Calculated properties

LiScCl4 (#10)
functional: HSE06+D3
mean distance d_avg of the 3 nearest atoms from the Cl site: 2.530 Å